| formula | symmetry | system | functional | remark | top zone-centre optical mode [1/cm] |
|---|---|---|---|---|---|
| rhombohedral Si4GeSn3 | R3m, No. 160 | (0001) biaxial strain, ε = -1% | PET-OMAD-S (machine-learned potential) | without LO-TO splitting | 447 |